First-principles data

Formula & Symmetry & System & Method & Surface formation energy [J/m^2] \\
\hline
orthorhombic LaY2O4 & No. 63 & (001) slab & r²SCAN & 1.01 \\